When BaHBrCl (Pm) is calculated with WC (remark: doubtful: it includes the strain energy of another functional's geometry), the ΔH_mix relative to BaHBr2 (P2/m) and BaHCl2 (P2/m) is 11.94 meV atom⁻¹.